DFT results

compound; case; theory; remark; internuclear distance of the ruthenium-hydrogen bond [angstrom]; lower end of the Ru–Ru bond-length range [angstrom]; max. Ru-Ru bond distance [angstrom]
bare Ru(0001); "surface Ru atom (bonded to 2 H and 9 Ru; 0.1 Å above the adsorbate-free surface's top heavy atom) beside intact adsorbed H2, coverage 0.99 per nm²"; r2SCAN+rVV10; "partly dissociated, with a bond stretched by over 18%; at best metastable, as a reacted form is lower"; 1.70; 2.65; 2.73